Calculated properties

| crystal | symmetry | method | magnetic moment [Bohr magnetons per atom] |
|---|---|---|---|
| corundum O3V2 | R-3c | GGA-PBEsol | 0.43 |